Computed values

Crystal, Space group, Method, Remark, Result
NaLaZr2O6, No. 121, r2SCAN, doubtful, electron effective mass m* 1.31 m_0
InGaAsSb, No. 160, PBE+D3(BJ), -, DOS near EF (about ±0.2 eV) 0.092 states/eV per atom